Calculated properties

compound	symmetry	system	functional	formation energy [eV]
ScHf2ZrN4	P2/m	neutral Hf-on-Sc antisite, 32-atom cell, from the pure elements	PBEsol	0.7